First-principles data

When a substitutional carbon impurity at the boron site in h-boron nitride in P6_3/mmc (at the measured lattice, charge 0, spin 1/2, about C3v symmetry, nucleus: B with 3 N at 1.44 to 1.45 Å, 2.49 Å from the atom with the most spin, mean of 6 alike) is calculated with DD-PBE0 on HSE06 geometries, the ¹¹B Fermi contact term A_iso is 1.66 MHz, the b(¹¹B) (A∥ = a + 2b) is 1.70 MHz, the ¹¹B nuclear quadrupole coupling eQV_zz/h is 3.49 MHz and the atomic spin population (Voronoi partitioning) is 0.032 electrons.